Relaxed structures from a DFT study of Mn on Ga's site in Ga7AlAs8 (F-43m)

They can include metastable forms and reference structures, such as a clean host or a free molecule. Learned potentials proposed many of the starting structures, and made any amorphous part.

A periodic cell (Al4As32Ga27Mn, charge +4), relaxed in r2SCAN with forces of up to 0.22 eV/Å left:
64
Lattice="0 11.3396 0 -11.3396 0 0 0 0 11.3396" pbc="T T T"
Ga -8.493 2.848 0.03
Ga -5.647 5.692 0
Al -0.009 5.665 0.007
Ga -2.821 8.518 0.011
Al -5.676 11.331 0.007
Mn -0.032 11.308 0.025
As -1.328 1.334 1.323
As -10.006 10.012 1.323
As -7.086 1.41 1.417
As -4.241 4.233 1.414
As -9.93 4.254 1.417
As -7.106 7.098 1.414
As -1.43 7.079 1.426
As -4.262 9.909 1.426
Ga -8.508 0.029 2.828
Ga -11.31 2.832 2.829
Ga -5.673 2.852 2.825
Ga -8.488 5.666 2.825
Ga -2.845 5.684 2.841
Ga -5.656 8.495 2.841
Ga -0.013 8.52 2.818
Ga -2.822 11.327 2.816
As -4.242 1.431 4.238
As -1.418 4.235 4.236
As -7.085 4.255 4.243
As -9.91 7.097 4.238
As -7.105 9.922 4.236
As -9.948 1.392 4.259
As -4.273 7.068 4.268
As -1.432 9.909 4.256
Ga -8.499 2.841 5.629
Ga -0.004 5.694 5.646
Ga -5.645 11.335 5.645
Ga -2.827 2.852 5.67
Al -5.683 5.658 5.679
Ga -8.487 8.512 5.668
Ga -2.845 8.495 5.653
Al -0.011 11.329 5.671
As -7.11 1.423 7.103
As -1.421 1.408 7.08
As -9.917 4.229 7.103
As -4.248 4.255 7.081
As -7.085 7.093 7.081
As -1.419 7.099 7.102
As -9.931 9.917 7.08
As -4.24 9.921 7.102
Ga -2.833 0.03 8.506
Ga -5.637 2.843 8.493
Ga -0.033 2.847 8.488
Ga -8.497 5.704 8.493
Ga -2.829 5.667 8.485
Ga -11.31 8.507 8.507
Ga -5.673 8.511 8.485
Ga -8.492 11.306 8.487
As -4.266 1.394 9.941
As -7.109 4.231 9.912
As -1.42 4.255 9.925
As -9.946 7.074 9.942
As -4.242 7.097 9.906
As -7.085 9.919 9.925
As -1.331 10.009 10.001
As -10.086 1.254 10.082
Ga -2.832 2.831 11.305
Ga -8.508 8.508 11.305

A periodic cell (Al4As32Ga27Mn, charge +4, atomic moments summing to 3.8 μB), relaxed in r2SCAN:
64
Lattice="0 11.3396 0 -11.3396 0 0 0 0 11.3396" pbc="T T T"
Al -5.677 0.002 0.004
Al -11.338 5.662 0.004
Ga -2.848 8.493 0.012
As -7.1 1.415 1.413
As -1.45 1.416 1.423
As -9.925 4.24 1.413
As -4.257 4.233 1.417
As -7.107 7.082 1.416
As -1.43 7.073 1.425
As -9.924 9.89 1.423
As -4.267 9.91 1.425
Ga -8.511 0.021 2.825
Ga -2.837 0.012 2.835
Ga -11.319 2.829 2.824
Ga -5.676 2.837 2.825
Ga -8.503 5.664 2.825
Ga -2.83 5.68 2.833
Ga -11.328 8.503 2.836
Ga -5.66 8.509 2.833
As -7.091 4.249 4.245
As -1.433 9.908 4.245
As -9.934 1.407 4.265
As -4.265 1.414 4.256
As -1.421 4.239 4.253
As -9.925 7.075 4.255
As -4.27 7.07 4.256
As -7.101 9.918 4.253
Al -11.337 0.004 5.676
Ga -5.661 0.007 5.661
Ga -8.495 2.845 5.654
Ga -2.827 2.837 5.669
Ga -11.333 5.68 5.66
Al -5.677 5.662 5.674
Ga -8.502 8.514 5.67
Ga -2.833 8.506 5.653
As -7.091 1.417 7.084
As -1.416 1.42 7.098
As -9.924 4.249 7.083
As -4.25 4.248 7.089
As -7.091 7.09 7.088
As -1.423 7.088 7.092
As -9.92 9.925 7.097
As -4.252 9.916 7.091
Ga -8.492 0.035 8.503
Ga -2.834 0.026 8.501
Ga -11.304 2.847 8.503
Ga -5.647 2.843 8.496
Ga -8.497 5.692 8.495
Ga -2.821 5.67 8.499
Ga -11.313 8.506 8.501
Ga -5.67 8.519 8.498
As -9.928 1.412 9.94
As -4.272 1.406 9.926
As -7.093 4.248 9.916
As -1.416 4.245 9.913
As -9.934 7.067 9.927
As -4.267 7.074 9.917
As -7.095 9.924 9.913
As -1.459 9.88 9.932
Ga -2.833 2.84 11.299
Ga -8.489 2.85 11.321
Ga -5.655 5.685 11.332
Ga -8.5 8.507 11.298
Mn -0.019 11.32 11.329

A periodic cell (Al4As32Ga27Mn, charge +2, atomic moments summing to 2.5 μB), relaxed in r2SCAN:
64
Lattice="0 11.3396 0 -11.3396 0 0 0 0 11.3396" pbc="T T T"
Al -0.004 5.663 0.009
Ga -2.853 8.487 0.012
Al -5.677 11.336 0.009
Mn -0.026 11.313 0.004
As -7.091 1.42 1.409
As -1.443 1.421 1.418
As -9.919 4.249 1.409
As -4.254 4.243 1.416
As -7.097 7.085 1.416
As -1.426 7.077 1.42
As -9.918 9.897 1.418
As -4.263 9.914 1.42
Ga -8.505 0.023 2.827
Ga -2.841 0.006 2.838
Ga -11.317 2.835 2.827
Ga -5.674 2.836 2.831
Ga -8.504 5.666 2.831
Ga -2.835 5.677 2.836
Ga -11.334 8.499 2.838
Ga -5.663 8.505 2.837
As -7.088 4.252 4.245
As -1.425 9.915 4.241
As -9.933 1.407 4.26
As -4.261 1.417 4.256
As -1.421 4.247 4.253
As -9.923 7.079 4.256
As -4.268 7.072 4.256
As -7.092 9.919 4.253
Ga -5.67 0.012 5.669
Ga -8.497 2.843 5.66
Ga -2.831 2.835 5.671
Ga -11.328 5.67 5.669
Al -5.679 5.661 5.671
Ga -8.505 8.509 5.671
Ga -2.836 8.504 5.654
Al -0.002 11.338 5.675
As -7.089 1.423 7.083
As -1.41 1.419 7.094
As -9.917 4.251 7.083
As -4.25 4.254 7.083
As -7.086 7.089 7.083
As -1.424 7.089 7.083
As -9.92 9.929 7.094
As -4.25 9.916 7.083
Ga -8.498 0.031 8.507
Ga -2.838 0.025 8.5
Ga -11.309 2.842 8.507
Ga -5.655 2.843 8.496
Ga -8.497 5.684 8.496
Ga -2.828 5.668 8.498
Ga -11.315 8.502 8.5
Ga -5.672 8.512 8.498
As -9.941 1.399 9.948
As -4.272 1.407 9.926
As -7.093 4.246 9.914
As -1.411 4.253 9.911
As -9.933 7.068 9.926
As -4.267 7.072 9.916
As -7.087 9.929 9.911
As -1.452 9.888 9.932
Ga -8.5 2.84 11.323
Ga -2.837 2.842 11.297
Ga -5.667 5.673 11.326
Ga -8.497 8.503 11.297

A periodic cell (Al4As32Ga27Mn, charge +2, atomic moments summing to 3.7 μB), relaxed in r2SCAN with forces of up to 0.14 eV/Å left:
64
Lattice="0 11.3396 0 -11.3396 0 0 0 0 11.3396" pbc="T T T"
Al -0.005 5.666 0.01
Ga -2.842 8.498 0.005
Al -5.674 11.334 0.01
Mn -0.018 11.322 0.015
As -7.093 1.418 1.408
As -1.434 1.406 1.43
As -9.922 4.246 1.408
As -4.257 4.244 1.419
As -7.095 7.083 1.419
As -1.426 7.08 1.416
As -9.934 9.906 1.43
As -4.259 9.914 1.416
Ga -8.497 0.026 2.839
Ga -2.844 0 2.848
Ga -11.314 2.843 2.839
Ga -5.672 2.838 2.832
Ga -8.502 5.668 2.832
Ga -2.832 5.681 2.835
Ga -5.658 8.507 2.835
Ga 0 8.496 2.848
As -1.429 4.25 4.249
As -7.089 4.251 4.242
As -7.09 9.911 4.249
As -1.427 9.913 4.249
As -9.931 1.409 4.263
As -4.264 1.416 4.252
As -9.923 7.076 4.252
As -4.267 7.072 4.253
Ga -5.668 0.015 5.671
Ga -8.494 2.845 5.662
Ga -2.831 2.839 5.671
Ga -11.325 5.672 5.672
Al -5.674 5.666 5.672
Ga -8.501 8.509 5.671
Ga -2.836 8.504 5.659
Al -0.005 11.334 5.674
As -7.089 1.421 7.079
As -1.417 1.418 7.084
As -9.919 4.25 7.079
As -4.253 4.25 7.081
As -7.09 7.087 7.082
As -1.43 7.083 7.08
As -9.922 9.923 7.084
As -4.257 9.91 7.08
Ga -8.497 0.023 8.499
Ga -2.838 0.024 8.495
Ga -11.317 2.843 8.499
Ga -5.659 2.845 8.496
Ga -8.495 5.681 8.496
Ga -2.83 5.67 8.502
Ga -11.316 8.502 8.495
Ga -5.67 8.51 8.502
As -9.946 1.394 9.933
As -4.272 1.406 9.921
As -7.092 4.248 9.91
As -1.414 4.248 9.912
As -9.934 7.068 9.921
As -4.262 7.078 9.913
As -7.092 9.926 9.912
As -1.432 9.908 9.926
Ga -8.501 2.839 11.322
Ga -2.834 2.84 11.307
Ga -5.666 5.673 11.325
Ga -8.499 8.506 11.307

A periodic cell (Al4As32Ga27Mn, atomic moments summing to 3.8 μB), relaxed in r2SCAN:
64
Lattice="0 11.3396 0 -11.3396 0 0 0 0 11.3396" pbc="T T T"
Ga -2.852 2.857 0.003
Al -0.01 5.663 0.002
Ga -8.482 8.488 0.003
Ga -2.848 8.491 0.001
Al -5.677 11.33 0.002
Mn -0.023 11.317 0.025
As -7.09 1.42 1.409
As -1.459 1.427 1.401
As -9.92 4.249 1.409
As -4.265 4.266 1.419
As -7.074 7.075 1.419
As -1.417 7.085 1.418
As -9.913 9.88 1.401
As -4.255 9.923 1.418
Ga -8.504 0 2.822
Ga -2.844 0.017 2.836
Ga -5.672 2.838 2.832
Ga 0 2.836 2.822
Ga -8.501 5.668 2.832
Ga -2.838 5.679 2.835
Ga -11.323 8.496 2.836
Ga -5.66 8.502 2.835
As -9.938 1.402 4.243
As -7.091 4.249 4.25
As -1.425 4.254 4.249
As -7.086 9.915 4.249
As -1.414 9.926 4.237
As -4.265 1.42 4.26
As -9.92 7.075 4.26
As -4.257 7.083 4.262
Ga -5.672 0.01 5.673
Ga -8.509 2.831 5.657
Ga -2.835 2.837 5.671
Ga -11.33 5.668 5.673
Al -5.674 5.666 5.671
Ga -8.503 8.505 5.67
Ga -2.827 8.513 5.656
Al -0.01 11.33 5.67
As -7.089 1.419 7.079
As -1.412 1.422 7.084
As -9.92 4.25 7.079
As -4.254 4.254 7.082
As -7.086 7.086 7.082
As -1.422 7.091 7.083
As -9.917 9.927 7.084
As -4.249 9.918 7.083
Ga -8.503 0.019 8.508
Ga -2.836 0.025 8.508
Ga -11.321 2.837 8.508
Ga -5.668 2.837 8.498
Ga -8.503 5.671 8.498
Ga -2.832 5.67 8.501
Ga -11.315 8.504 8.508
Ga -5.67 8.508 8.501
As -9.939 1.401 9.927
As -4.268 1.419 9.93
As -7.083 4.256 9.91
As -1.421 4.253 9.916
As -9.921 7.072 9.93
As -4.261 7.079 9.912
As -7.087 9.919 9.916
As -1.442 9.898 9.914
Ga -8.503 2.837 11.313
Ga -5.672 5.668 11.334

A periodic cell (Al4As32Ga27Mn, charge -2), relaxed in r2SCAN with forces of up to 0.17 eV/Å left:
64
Lattice="0 11.3396 0 -11.3396 0 0 0 0 11.3396" pbc="T T T"
Ga -2.777 2.77 0.045
Al -0.006 5.671 0.02
Ga -8.57 8.564 0.045
Al -5.669 11.334 0.02
As -1.295 1.233 1.315
As -10.107 10.046 1.315
As -7.092 1.419 1.428
As -9.922 4.248 1.428
As -4.236 4.248 1.415
As -7.093 7.105 1.415
As -1.414 7.1 1.434
As -4.24 9.926 1.434
Ga -2.804 0.039 2.824
Ga -5.668 2.84 2.839
Ga -0.024 2.772 2.793
Ga -8.501 5.672 2.839
Ga -2.825 5.671 2.838
Ga -11.301 8.537 2.824
Ga -5.669 8.515 2.838
Ga -8.568 11.316 2.793
As -1.402 4.245 4.248
As -7.095 9.938 4.248
As -9.927 1.414 4.269
As -4.249 1.431 4.261
As -7.083 4.258 4.261
As -9.908 7.091 4.261
As -4.254 7.086 4.264
As -1.417 9.923 4.257
Ga -5.659 0.012 5.671
Ga -8.505 2.835 5.672
Ga -2.828 2.838 5.68
Ga -11.328 5.681 5.671
Al -5.667 5.673 5.684
Ga -8.502 8.512 5.68
Ga -2.828 8.512 5.68
Al -0.006 11.334 5.685
As -7.075 1.427 7.087
As -1.417 1.418 7.105
As -9.913 4.265 7.086
As -4.248 4.255 7.099
As -7.085 7.092 7.099
As -1.401 7.107 7.108
As -9.922 9.924 7.106
As -4.233 9.939 7.108
Ga -8.494 0.015 8.508
Ga -11.325 2.846 8.507
Ga -5.66 2.832 8.519
Ga -8.508 5.679 8.519
Ga -2.827 5.674 8.514
Ga -5.666 8.513 8.514
Ga -0.026 8.564 8.585
Ga -2.776 11.315 8.585
As -9.9 1.44 9.909
As -4.253 1.414 9.943
As -1.418 4.248 9.937
As -7.076 4.264 9.925
As -9.926 7.087 9.943
As -4.244 7.097 9.925
As -7.092 9.922 9.938
As -1.293 10.048 10.124
Mn -11.234 0.106 11.256
Ga -8.496 2.843 11.334
Ga -5.659 5.681 11.338
Ga -2.802 8.539 11.322

A periodic cell (Al4As32Ga27Mn, charge -2, atomic moments summing to 2 μB), relaxed in r2SCAN with forces of up to 0.25 eV/Å left:
64
Lattice="0 11.3396 0 -11.3396 0 0 0 0 11.3396" pbc="T T T"
Mn -11.321 0.019 0.015
Ga -2.846 2.831 0.015
Al -0.009 5.659 0.007
Ga -8.508 8.494 0.015
Al -5.681 11.331 0.007
As -1.412 1.363 1.319
As -9.977 9.928 1.319
As -7.104 1.406 1.42
As -9.934 4.236 1.42
As -4.264 4.263 1.419
As -7.077 7.076 1.419
As -1.427 7.083 1.415
As -4.257 9.913 1.415
Ga -2.828 0.035 2.792
Ga -5.678 2.825 2.826
Ga -0.06 2.794 2.802
Ga -8.515 5.662 2.826
Ga -2.836 5.673 2.84
Ga -11.305 8.511 2.792
Ga -5.666 8.504 2.84
Ga -8.546 11.28 2.802
As -9.942 1.398 4.234
As -7.091 4.249 4.247
As -1.413 9.927 4.218
As -4.253 1.419 4.251
As -1.416 4.263 4.263
As -9.921 7.087 4.251
As -4.254 7.085 4.268
As -7.076 9.924 4.263
Ga -8.518 2.822 5.647
Ga -5.655 0.004 5.674
Ga -2.833 2.831 5.673
Ga -11.336 5.684 5.674
Al -5.676 5.663 5.672
Ga -8.509 8.507 5.673
Ga -2.82 8.52 5.659
Al -0.01 11.33 5.668
As -7.086 1.418 7.071
As -1.413 1.418 7.091
As -9.922 4.254 7.071
As -4.254 4.252 7.085
As -7.088 7.086 7.086
As -1.408 7.11 7.096
As -9.922 9.926 7.091
As -4.23 9.932 7.096
Ga -8.516 0.034 8.511
Ga -11.306 2.824 8.511
Ga -5.674 2.829 8.501
Ga -8.51 5.665 8.501
Ga -2.829 5.672 8.497
Ga -5.667 8.511 8.497
Ga -0.019 8.551 8.565
Ga -2.789 11.322 8.565
As -9.961 1.379 9.943
As -4.271 1.417 9.927
As -7.095 4.245 9.921
As -1.421 4.246 9.918
As -9.923 7.069 9.927
As -4.256 7.083 9.909
As -7.094 9.919 9.917
As -1.33 10.01 10.052
Ga -8.529 2.81 11.32
Ga -5.671 5.669 11.329
Ga -2.817 8.523 11.302

A periodic cell (Al4As32Ga27Mn, charge -2, atomic moments summing to 3.8 μB), relaxed in r2SCAN:
64
Lattice="0 11.3396 0 -11.3396 0 0 0 0 11.3396" pbc="T T T"
Ga -2.841 2.83 0.019
Al -0.007 5.663 0.003
Ga -8.51 8.499 0.019
Al -5.677 11.332 0.003
As -7.093 1.415 1.413
As -1.43 1.432 1.425
As -9.925 4.247 1.413
As -4.259 4.263 1.416
As -7.077 7.08 1.416
As -1.416 7.092 1.412
As -9.908 9.91 1.425
As -4.247 9.924 1.412
Ga -2.837 0.022 2.832
Ga -5.678 2.832 2.833
Ga -0.024 2.829 2.838
Ga -8.508 5.662 2.833
Ga -2.837 5.674 2.834
Ga -11.318 8.503 2.832
Ga -5.666 8.503 2.834
Ga -8.511 11.316 2.838
As -1.417 9.923 4.244
As -9.929 1.411 4.252
As -4.262 1.424 4.257
As -7.088 4.252 4.252
As -1.42 4.263 4.256
As -9.916 7.078 4.257
As -4.26 7.08 4.255
As -7.077 9.921 4.256
Ga -5.671 0.002 5.667
Ga -8.512 2.828 5.666
Ga -2.837 2.831 5.674
Ga -11.338 5.669 5.668
Al -5.677 5.662 5.671
Ga -8.508 8.502 5.674
Ga -2.838 8.502 5.662
Al -0.007 11.332 5.671
As -7.077 1.421 7.074
As -1.417 1.414 7.088
As -9.918 4.263 7.074
As -4.258 4.252 7.083
As -7.088 7.082 7.083
As -1.42 7.08 7.074
As -9.925 9.923 7.088
As -4.26 9.92 7.074
Ga -8.503 0.021 8.498
Ga -11.319 2.837 8.498
Ga -5.669 2.827 8.509
Ga -8.513 5.671 8.509
Ga -2.838 5.661 8.503
Ga -5.679 8.502 8.503
Ga -0.024 8.499 8.506
Ga -2.841 11.316 8.506
As -9.899 1.441 9.895
As -4.255 1.41 9.926
As -1.417 4.247 9.92
As -7.077 4.263 9.914
As -9.93 7.085 9.925
As -4.262 7.078 9.911
As -7.093 9.923 9.92
As -1.43 9.91 9.903
Mn -11.328 0.012 11.321
Ga -8.503 2.837 11.314
Ga -5.671 5.668 11.334
Ga -2.837 8.503 11.312

A periodic cell (Al4As32Ga27Mn, charge -1, atomic moments summing to 4.4 μB), relaxed in r2SCAN:
64
Lattice="0 11.3396 0 -11.3396 0 0 0 0 11.3396" pbc="T T T"
Ga -2.841 2.839 0.012
Al -0.007 5.663 0.002
Ga -8.501 8.499 0.011
Al -5.676 11.332 0.002
Mn -0.023 11.316 0.021
As -7.09 1.418 1.413
As -1.438 1.45 1.435
As -9.921 4.25 1.415
As -4.26 4.264 1.417
As -7.078 7.079 1.417
As -1.416 7.097 1.41
As -9.89 9.901 1.435
As -4.244 9.925 1.412
Ga -2.838 0.032 2.833
Ga -5.672 2.835 2.828
Ga -0.015 2.838 2.837
Ga -8.503 5.666 2.831
Ga -2.832 5.681 2.829
Ga -11.31 8.502 2.833
Ga -5.66 8.507 2.829
Ga -8.501 11.325 2.836
As -1.417 9.925 4.239
As -9.93 1.409 4.254
As -4.267 1.422 4.264
As -7.087 4.249 4.252
As -1.42 4.263 4.256
As -9.919 7.073 4.262
As -4.26 7.081 4.254
As -7.077 9.92 4.257
Ga -5.674 0.001 5.67
Ga -8.509 2.831 5.663
Ga -2.833 2.837 5.669
Al -5.676 5.666 5.67
Ga 0.001 5.666 5.67
Ga -8.503 8.505 5.668
Ga -2.833 8.506 5.654
Al -0.007 11.332 5.671
As -7.084 1.418 7.08
As -1.419 1.417 7.086
As -9.922 4.256 7.08
As -4.259 4.251 7.083
As -7.087 7.085 7.085
As -1.42 7.08 7.073
As -9.92 9.921 7.085
As -4.26 9.919 7.072
Ga -8.509 0.023 8.504
Ga -11.318 2.831 8.504
Ga -5.667 2.83 8.505
Ga -8.509 5.674 8.504
Ga -2.834 5.665 8.498
Ga -5.671 8.506 8.5
Ga -0.015 8.5 8.497
Ga -2.841 11.323 8.498
As -9.924 1.416 9.92
As -4.257 1.409 9.927
As -1.42 4.249 9.917
As -7.084 4.257 9.917
As -9.93 7.082 9.927
As -4.266 7.071 9.914
As -7.091 9.921 9.916
As -1.438 9.902 9.887
Ga -8.508 2.831 11.312
Ga -5.674 5.666 11.335
Ga -2.838 8.503 11.303

A periodic cell (Al4As32Ga27Mn, charge +1, atomic moments summing to 3.1 μB), relaxed in r2SCAN with forces of up to 0.13 eV/Å left:
64
Lattice="0 11.3396 0 -11.3396 0 0 0 0 11.3396" pbc="T T T"
Al -0.012 5.664 0.008
Ga -2.848 8.492 0.003
Al -5.676 11.328 0.008
Mn -0.019 11.321 0.016
As -7.09 1.42 1.407
As -1.429 1.402 1.426
As -9.92 4.25 1.407
As -4.252 4.252 1.422
As -7.088 7.088 1.422
As -1.421 7.085 1.417
As -9.938 9.911 1.426
As -4.255 9.919 1.417
Ga -8.499 0.027 2.836
Ga -11.313 2.84 2.836
Ga -5.673 2.836 2.829
Ga -8.504 5.667 2.829
Ga -2.836 5.679 2.832
Ga -5.661 8.504 2.832
Ga -0.006 8.491 2.845
Ga -2.849 11.334 2.845
As -7.087 4.253 4.245
As -1.427 4.252 4.249
As -7.087 9.913 4.249
As -9.931 1.409 4.266
As -4.26 1.421 4.255
As -9.919 7.08 4.255
As -4.263 7.077 4.258
As -1.422 9.918 4.251
Ga -5.672 0.014 5.669
Ga -8.498 2.842 5.662
Ga -2.834 2.836 5.669
Ga -11.326 5.668 5.669
Al -5.675 5.665 5.67
Ga -8.504 8.506 5.668
Ga -2.837 8.503 5.657
Al -0.013 11.327 5.671
As -7.085 1.424 7.082
As -1.412 1.42 7.085
As -9.916 4.255 7.081
As -4.251 4.253 7.082
As -7.087 7.089 7.082
As -1.428 7.087 7.084
As -9.919 9.928 7.085
As -4.253 9.912 7.083
Ga -8.501 0.017 8.497
Ga -2.838 0.026 8.495
Ga -11.323 2.839 8.497
Ga -5.665 2.841 8.494
Ga -8.498 5.675 8.494
Ga -2.834 5.667 8.5
Ga -11.314 8.502 8.495
Ga -5.673 8.505 8.5
As -9.948 1.393 9.941
As -4.269 1.408 9.926
As -7.086 4.254 9.911
As -1.411 4.251 9.915
As -9.932 7.071 9.926
As -4.259 7.08 9.915
As -7.089 9.928 9.915
As -1.429 9.911 9.934
Ga -8.501 2.838 11.319
Ga -2.839 2.84 11.307
Ga -5.673 5.667 11.322
Ga -8.5 8.501 11.307

A periodic cell (Al4As32Ga27Mn, charge +4), relaxed in r2SCAN:
64
Lattice="0 11.3396 0 -11.3396 0 0 0 0 11.3396" pbc="T T T"
As -7.077 1.416 1.42
As -4.25 4.238 1.428
As -7.106 7.072 1.411
As -1.421 7.098 1.421
As -9.932 9.92 1.427
As -4.239 9.932 1.397
As -1.333 1.5 1.499
As -10.054 4.118 1.552
Ga -8.5 0.01 2.809
Ga -2.821 0.009 2.84
Ga -5.667 2.842 2.827
Ga -2.827 5.681 2.811
Ga -11.335 8.508 2.826
Ga -5.632 8.531 2.839
Mn -0.011 2.815 2.852
Ga -8.483 5.686 2.865
As -10.005 1.496 4.17
As -1.333 4.17 4.165
As -7.103 9.93 4.249
As -4.264 1.409 4.258
As -7.077 4.246 4.252
As -9.925 7.099 4.254
As -4.244 7.068 4.254
As -1.425 9.908 4.255
Al -0.012 0.007 5.661
Ga -2.82 2.829 5.659
Ga -8.5 2.857 5.658
Ga -11.314 5.676 5.662
Al -5.672 5.686 5.669
Ga -8.482 8.508 5.672
Ga -2.837 8.515 5.668
Ga -5.657 11.335 5.673
As -7.102 1.419 7.077
As -1.425 1.411 7.098
As -9.934 4.237 7.086
As -4.237 4.273 7.074
As -7.08 7.093 7.088
As -1.415 7.073 7.075
As -9.909 9.929 7.079
As -4.258 9.915 7.093
Ga -2.837 0.001 8.494
Ga -11.337 2.842 8.5
Ga -5.63 2.831 8.477
Ga -8.499 5.692 8.479
Ga -2.825 5.688 8.502
Ga -11.336 8.524 8.487
Ga -5.671 8.505 8.503
Ga -8.482 11.338 8.499
As -9.926 1.413 9.909
As -4.244 1.414 9.938
As -1.421 4.246 9.909
As -7.106 4.257 9.934
As -9.929 7.059 9.946
As -4.251 7.093 9.914
As -7.081 9.92 9.915
As -1.416 9.932 9.935
Ga -11.314 0.007 11.334
Al -5.672 0 11.321
Ga -8.483 2.805 11.321
Ga -2.827 2.855 11.328
Ga -5.641 5.683 11.326
Al -0.036 5.668 11.338
Ga -8.499 8.526 11.314
Ga -2.827 8.507 11.322

A periodic cell (Al4As32Ga27Mn, charge +4, atomic moments summing to 3.7 μB), relaxed in r2SCAN with forces of up to 0.16 eV/Å left:
64
Lattice="0 11.3396 0 -11.3396 0 0 0 0 11.3396" pbc="T T T"
Al -11.311 5.675 0.008
As -7.085 1.419 1.41
As -1.445 1.391 1.448
As -9.921 4.245 1.449
As -4.261 4.247 1.416
As -7.086 7.09 1.41
As -1.415 7.09 1.413
As -9.921 9.91 1.417
As -4.266 9.908 1.408
Ga -8.489 0.006 2.803
Ga -5.671 2.848 2.827
Mn -0.006 2.817 2.829
Ga -8.479 5.692 2.818
Ga -2.836 5.693 2.802
Ga -11.327 8.509 2.83
Ga -5.647 8.517 2.829
Ga -2.848 11.316 2.838
As -9.931 1.392 4.25
As -1.436 4.242 4.243
As -7.085 4.257 4.246
As -9.916 7.088 4.249
As -4.266 1.408 4.251
As -4.26 7.071 4.26
As -7.098 9.918 4.254
As -1.426 9.906 4.254
Ga -8.496 2.852 5.645
Ga -5.656 0.007 5.664
Ga -2.84 2.845 5.677
Ga -11.322 5.678 5.655
Al -5.674 5.673 5.673
Ga -8.492 8.508 5.671
Ga -2.828 8.512 5.66
Al -11.329 11.327 5.678
As -7.096 1.412 7.087
As -1.425 1.408 7.084
As -9.922 4.249 7.085
As -4.259 4.257 7.096
As -7.086 7.09 7.091
As -1.423 7.081 7.088
As -9.914 9.909 7.096
As -4.256 9.915 7.086
Ga -8.494 0.005 8.502
Ga -2.831 0.012 8.494
Ga -5.651 2.839 8.496
Ga -11.328 2.853 8.502
Ga -8.493 5.691 8.495
Ga -2.824 5.674 8.502
Ga -11.326 8.512 8.498
Ga -5.665 8.511 8.498
As -9.921 1.42 9.927
As -4.255 1.406 9.929
As -7.086 4.259 9.917
As -1.415 4.255 9.929
As -9.923 7.081 9.926
As -4.251 7.09 9.919
As -7.086 9.918 9.915
As -1.425 9.923 9.924
Ga -11.318 0.003 11.334
Al -5.672 0.002 11.332
Ga -8.482 2.867 11.337
Ga -2.832 2.851 11.326
Ga -5.646 5.687 11.33
Ga -8.493 8.52 11.319
Ga -2.82 8.51 11.335

A periodic cell (Al4As32Ga27Mn, charge +2, atomic moments summing to 2.5 μB), relaxed in r2SCAN with forces of up to 0.16 eV/Å left:
64
Lattice="0 11.3396 0 -11.3396 0 0 0 0 11.3396" pbc="T T T"
Ga -8.496 2.86 0.003
Al -11.319 5.667 0.012
As -7.083 1.429 1.409
As -1.453 1.385 1.421
As -9.922 4.251 1.445
As -4.255 4.254 1.415
As -7.083 7.09 1.409
As -1.409 7.097 1.406
As -9.918 9.913 1.416
As -4.265 9.914 1.408
Ga -8.487 0.003 2.802
Ga -5.665 2.841 2.833
Mn -0.011 2.805 2.842
Ga -8.489 5.685 2.821
Ga -2.834 5.698 2.799
Ga -11.333 8.51 2.836
Ga -5.659 8.51 2.821
Ga -2.848 11.317 2.838
As -4.256 1.413 4.248
As -7.085 4.256 4.239
As -1.436 4.267 4.25
As -9.914 7.092 4.245
As -9.908 1.381 4.266
As -4.262 7.077 4.257
As -7.088 9.92 4.254
As -1.423 9.914 4.252
Ga -5.66 0.005 5.667
Ga -2.837 2.841 5.671
Ga -8.496 2.855 5.656
Ga -11.316 5.68 5.661
Al -5.675 5.663 5.671
Ga -8.498 8.508 5.673
Ga -2.83 8.503 5.663
Al -11.336 11.323 5.681
As -7.088 1.415 7.089
As -1.42 1.415 7.075
As -9.923 4.252 7.086
As -4.254 4.255 7.09
As -7.081 7.089 7.085
As -1.416 7.088 7.09
As -9.915 9.915 7.093
As -4.252 9.917 7.082
Ga -8.501 0.004 8.506
Ga -2.833 0.01 8.494
Ga -11.336 2.845 8.499
Ga -5.661 2.847 8.503
Ga -8.495 5.685 8.502
Ga -2.826 5.668 8.501
Ga -11.317 8.505 8.506
Ga -5.666 8.508 8.499
As -9.925 1.428 9.926
As -4.258 1.408 9.922
As -7.087 4.26 9.919
As -1.407 4.256 9.929
As -9.922 7.076 9.928
As -4.246 7.09 9.916
As -7.084 9.922 9.915
As -1.421 9.925 9.913
Al -5.676 0.002 11.336
Ga -2.837 2.853 11.325
Ga -5.656 5.681 11.331
Ga -8.497 8.51 11.323
Ga -2.826 8.512 11.333
Ga -11.318 11.338 11.334
